Simulation summary

formula  symmetry  system  functional  remark  result
S8TiVZr2  P-3m1  -  rev-vdW-DF2  -  heat of formation -1.42 eV/atom
AlBN2  Pmm2  at 6 GPa  DFT (LDA)  -  conduction-band effective mass 0.60 m_e
Al6IrSm  P4/mmm  -  DFT (PBEsol)  not the ground state  electronic density of states near the Fermi level (within about 0.2 eV) 1.529 states/eV per atom; spin polarisation in the vicinity of the Fermi level 76.88 %; highest spin magnetic moment among all atomic sites 5.422 Bohr magnetons
IrMg3Ta4  Pmmm  -  DFT (PBEsol)  doubtful: it relaxed to a cell whose proportions differ from the given one's by over 8%  volume per atom 17.2 Å³ per atom
MgNi9Y2  R3m  -0.75% biaxial strain in the (10-10) plane  DFT (r2SCAN)  -  net spin moment 0.23 μ_B/atom
Cd3Se4Sn2Te  Imm2  -  hybrid DFT (HSE06)  -  theoretical lowest direct bandgap 1.162 eV
As2Ni8P  C2/m  -  PET-OMat-S (machine-learned potential)  -  heat of formation -0.27 eV/atom
MoTa5W4  P4/mmm  -  DFT (PBEsol)  -  c33 389.0 GPa; c44 74.58 GPa; Poisson's ratio νH in the Hill approximation 0.358; longitudinal wave velocity of the polycrystalline aggregate 4.595 km s⁻¹; polycrystalline transverse sound velocity 2.160 km s⁻¹; elastic Debye temperature θD 284.6 K
IInO6Pb  P312  -  hybrid DFT (HSE06)  -  theoretical electronic band gap 3.25 eV
Ir6MoNb  P-6m2  +2.4% uniaxial strain along [1-100]  DFT (r2SCAN)  -  average transverse strain -0.537 %
CrIn12  Im-3  -  SevenNet-l3i5 (machine-learned potential)  not the ground state; without LO-TO splitting  highest phonon wavenumber at q = 0 (without LO–TO splitting) 114 cm^-1
Co2NiSn  P4/mmm  on the lattice of Pd2NiSn  DFT (r2SCAN)  -  electronic density of states near the Fermi level (within about 0.2 eV) 0.534 states/eV per atom; mean magnitude of the group velocity on the Fermi surface 4.232 10⁵ m/s; spin polarisation in the vicinity of the Fermi level -16.79 %; highest spin magnetic moment among all atomic sites 1.832 Bohr magnetons